DFT-LDA run on AlP [P4₂/mnm], biaxially strained by -3% in the (100) plane finished: lowest optical phonon frequency at Γ (imaginary shown as negative) = 57.61 1/cm, average high-frequency dielectric constant = 8.388, static refractive index n(0) averaged over directions = 2.896 [experiment: unstrained AlP (F-43m): refractive index = 2.97 (at the band-gap energy); unstrained AlP (zinc-blende, F-43m): electronic permittivity = 7.5]
PET-OMAD-S (machine-learned potential) run on SnPbGe₃Si₃ [Pm], biaxially strained by +1% in the (001) plane finished: lowest optical phonon frequency at Γ (imaginary shown as negative) = 41.11 1/cm
HISS run on LaAuS₂ [Pmma] finished: lowest optical phonon frequency at Γ (imaginary shown as negative) = 31.12 1/cm
HSE12s run on AlGaTe₃ [Cc], biaxially strained by +1% in the (100) plane finished: lowest optical phonon frequency at Γ (imaginary shown as negative) = 37.48 1/cm
HSE run on NbCoPtSi₂ [I4̄m2] (remark: doubtful: the cells may be in different spin or electronic states, so their differences needn't come from the stated change) finished: lowest optical phonon frequency at Γ (imaginary shown as negative) = 100.1 1/cm
GGA-PBEsol run on Mg₂CdSe₂Te [Cmc2₁], [100] axis strained uniaxially by -2% finished: lowest optical phonon frequency at Γ (imaginary shown as negative) = 36.58 1/cm, average high-frequency dielectric constant = 5.868, static refractive index n(0) averaged over directions = 2.422
GGA-PBEsol run on Fr2PdH6 [Fm-3m], at 1 GPa finished: lowest optical phonon frequency at Γ (imaginary shown as negative) = 48.44 1/cm, average high-frequency dielectric constant = 3.157, static refractive index n(0) averaged over directions = 1.777, Δn (n_e − n_o) = 0.000
r²SCAN run on Ta₃Nb₅Pt₂ [Amm2], strained +1.2% in shear between [010] and [100] finished: lowest optical phonon frequency at Γ (imaginary shown as negative) = 51.23 1/cm
GGA-PBEsol run on NbTi₃Sb₂P₂ [P3m1] finished: lowest optical phonon frequency at Γ (imaginary shown as negative) = 99.85 1/cm
PET-OMAD-S (machine-learned potential) run on HgTe [P3221], +2% biaxial strain in the (11-20) plane, other dimensions held finished: lowest optical phonon frequency at Γ (imaginary shown as negative) = 13.75 1/cm
PET-OMAD-S (machine-learned potential) run on In₂Al₄P₃As₃ [P3m1], biaxially strained by -2% in the (0001) plane finished: lowest optical phonon frequency at Γ (imaginary shown as negative) = 31.26 1/cm
r²SCAN run on Ge₄SSeTe₂ [R3m], external pressure of 1.5 GPa finished: lowest optical phonon frequency at Γ (imaginary shown as negative) = 46.87 1/cm
MACE-MPA-0 (machine-learned potential) run on Li₄Se₃S [P3m1], strained +3.6% in shear between [0001] and [112̄0] finished: lowest optical phonon frequency at Γ (imaginary shown as negative) = 23.75 1/cm
GGA-PBEsol run on MgZnO₂ [P4̄m2], external pressure of 3 GPa finished: lowest optical phonon frequency at Γ (imaginary shown as negative) = 179.4 1/cm, average lattice thermal conductivity at room temperature = 42.30 W/mK, lattice contribution to the thermal conductivity normal to the c axis at room temperature = 46.31 W/mK, c-axis lattice thermal conductivity at room temperature = 34.27 W/mK, directionally averaged lattice thermal conductivity at room temperature without isotope scattering = 46.38 W/mK
GGA-PBEsol run on Mg₂Cd₂STe₃ [Cm], biaxially strained by -1.2% in the (001) plane finished: lowest optical phonon frequency at Γ (imaginary shown as negative) = 30.23 1/cm
HISS run on Ti₂Ni [I4/mmm], biaxially strained by +2.4% in the (001) plane finished: lowest optical phonon frequency at Γ (imaginary shown as negative) = 161.7 1/cm